Simulation summary

PBEsol gives the (11-20) surface of Au3Sb2 in P-3m1 (9.9 Å film) a vacuum work function of 4.6 eV.

r2SCAN predicts that the point defect Vac_La× (next to 4 La and 12 Ni) in AuNi8La3 in #8 (calculated in a cell of 36 atoms) has an average outward relaxation of the first-neighbor shell around the defect of -0.055 Å and a maximum host-atom displacement of 0.489 Å.

HSE12 gives K2TlVSe4 in I-42m a calculated lowest direct band-gap energy E_dir of 2.568 eV.

mBEEF predicts that GeTaO3 in #5 has a formation energy per atom of -2.1 eV per atom.

r2SCAN predicts that Ga2InLa4(10-11) in #166 (4.5 Å thin film) has a mean density of states in a window of roughly ±0.2 eV centred on E_F of 1.147 states/eV per atom.

r2SCAN gives Y substituting for Pd in pyrite-type PdN2 in Pa-3 (12.5% Y) a calculated occupied-unoccupied gap of 0.000 eV.

HSE06 gives Se substituting for P in BaMg2P2 in I4/mmm (1 in 18) (remark: doubtful: it includes the strain energy of another functional's geometry) a substitution energy E_sub of -0.5 eV.

HSE12s predicts that AlAuTa(001) in #129 (8.7 Å thin film) (remark: doubtful) has a vacuum work function of 4.4 eV.

HSE12+SOC predicts that Hf2Nb2Ta3TiC8 in P1 (remark: doubtful: it includes the strain energy of another functional's geometry) has an enthalpy of mixing ΔH_mix from the C2/m end members HfNbTi2C4 and HfNbTa2C4 of -10.68 meV atom⁻¹.

HSE06 predicts that ordered Rb0.5Na0.5PbSb0.75As0.25 in #8 has an atomic volume of 36 Å³ per atom.

MACE-MPA-0+D3(BJ) (machine-learned potential) gives ordered Si0.25Ge0.75S2 in #121 an atomic volume of 22 Å³ per atom.

r2SCAN gives Na2HOBr in #11 a formation energy per atom of -1.6 eV per atom.

SOGGA11 gives the point defect Ti_Sn× in SnCuTi2 in #123 (calculated in a cell of 32 atoms) a mean density of states in a window of roughly ±0.4 eV centred on E_F of 1.122 states/eV per atom.

r2SCAN gives TcSr2O4(001) in #139 (12.8 Å thin film) a mean density of states in a window of roughly ±0.2 eV centred on E_F of 0.321 states/eV per atom.

LDA predicts that Al5Fe2Ti(100) in #139 (9.8 Å thin film) has a mean density of states in a window of roughly ±0.2 eV centred on E_F of 0.797 states/eV per atom, a spin polarization near E_F of -44.11 % and a maximum local spin moment of 2.278 Bohr magnetons.

HSE06 predicts that In substituting for Zn (site 1 of 3) in Mg2Zn3Se2Te3 in Cm (1 in 9) has a calculated largest gap near E_F of 1.408 eV and a calculated occupied-unoccupied gap of 0.000 eV.

TM gives the point defect Ge_Ga in Ba3Ga3Si2TaO14 in #150 (1 of 6 replaced) a cell spin magnetic moment of 1 Bohr magnetons and a maximum local spin moment of 0.277 Bohr magnetons.

PBEsol gives the point defect P_S (site 2 of 2) in In2ZnS2Se2 in #1 (1 of 10 replaced) a substitution energy E_sub of 2.0 eV.

r2SCAN+SOC predicts that Ge substituting for Al in InAlTe3 in R3m (1 in 7) has a mean density of states in a window of roughly ±0.4 eV centred on E_F of 0.272 states/eV per atom.

r2SCAN predicts that NiPdGe2(010) in #11 (7.0 Å thin film) has a surface energy γ of 1.4 J/m².

HSEsol predicts that the (10-10) surface of YNi2Ge in P63/mmc (3.5 Å film) has a mean density of states in a window of roughly ±0.2 eV centred on E_F of 0.578 states/eV per atom.

r2SCAN predicts that Zn5NiSc6 in #65 has a mean density of states in a window of roughly ±0.4 eV centred on E_F of 0.680 states/eV per atom.

r2SCAN predicts that the point defect Vac_C× (site 4 of 5) in TiSi4C5 in #8 (30-site supercell, all Δμ = 0 relative to the elemental phases) has a formation enthalpy of 3.1 eV.

PET-OMat-S (machine-learned potential) gives Al3B2N4P in #44 a Voigt–Reuss–Hill shear modulus of 121.0 GPa, a VRH Young's modulus of 300.9 GPa, a maximum phonon frequency at Γ (simulation cell) of 967.7 cm^-1, an enthalpy of mixing ΔH_mix from the Imm2 end members B5N4P and Al5N4P of 151.0 meV atom⁻¹, a VRH Poisson's ratio of 0.243 and an isotropic aggregate V_P of 10.57 km s⁻¹.

PBEsol predicts that Ni4Co2Zr in #139 has a transverse acoustic velocity v_T in polycrystalline form of 2.970 km s⁻¹ and a θ_D^el of 435.6 K.

PBEsol predicts that the point defect F_O (site 1 of 3) in keatite (SiO2) (1 of 24 replaced) (remark: doubtful: differences from other cells or methods may come from unequal k-meshes, smearings or other settings) has a maximum local spin moment of 0.137 Bohr magnetons.

MACE-MPA-0 (machine-learned potential) gives the (100) surface of Pr2CuO4 in I4/mmm (3.9 Å film) a surface energy γ of 0.9 J/m².

r2SCAN+D4 gives a neutral P-on-Ag antisite in a sheet of Ag2CdP2S6 (33-atom cell) (remark: doubtful) an EA of 4.1 eV.

r2SCAN gives the point defect Vac_Al× (site 3 of 3) in Al4GaB3P8 in #8 (calculated in a cell of 32 atoms) (remark: doubtful: the cell, or its vacuum, may be too small for this result) a cell spin magnetic moment of 0.939 Bohr magnetons and a maximum local spin moment of 0.284 Bohr magnetons.

r2SCAN predicts that a neutral Ti vacancy in TiMnO4 in P21/c (36-atom cell) has a calculated largest gap near E_F of 0.384 eV and a calculated occupied-unoccupied gap of 0.000 eV.

PBEsol+DMFT gives the point defect Vac_Ti× in Cu4TiMg in #123 (calculated in a cell of 24 atoms) a largest long-lived d-shell local moment in the paramagnetic state of 0.567 Bohr magnetons and a maximum short-time (τ = 0) d-shell moment of 1.716 Bohr magnetons.

r2SCAN+D3(BJ) predicts that the point defect Vac_C× in C2BiO3 in #12 (calculated in a cell of 36 atoms) has a maximum host-atom displacement of 0.969 Å.